{"compound": "iridium", "space_group": "Fm-3m", "system": "cleavage along a (111) plane decorated with H interstitials, Γ_H = 7.82 nm⁻² (1 per 2 primitive 2D cells), cell charge q = 0, cleaved between atomic planes spaced by 2.22 Å", "method": "PBEsol on rescaled r2SCAN geometries", "remark": "not checked against measurements", "W_sep(with H) − W_sep(pure) per H atom for rigid cleavage [eV]": -1.29, "rigid-block cohesive strength estimated at the separation of maximum traction in r2SCAN [GPa]": 33.0, "peak traction change Δσ_max/σ_max,0 relative to the pure crystal (estimated at the r²SCAN peak opening) [%]": -26.2}